* Au6 Pd1 Zn2 [C2/m, No. 12]: r²SCAN interband contribution to ε2 at 0.5 eV 71, interband contribution to ε2 at 0.75 eV 35, interband contribution to ε2 at 1 eV 23, interband contribution to ε2 at 1.25 eV 20, interband contribution to ε2 at 1.5 eV 14, interband contribution to ε2 at 2 eV 13
* In1 Pd1 Rh1 Ti1 [I-4m2, No. 119]: r²SCAN interband contribution to ε2 at 0.5 eV 49, interband contribution to ε2 at 0.75 eV 36, interband contribution to ε2 at 1 eV 31, interband contribution to ε2 at 1.25 eV 27, interband contribution to ε2 at 1.5 eV 24, interband contribution to ε2 at 2 eV 24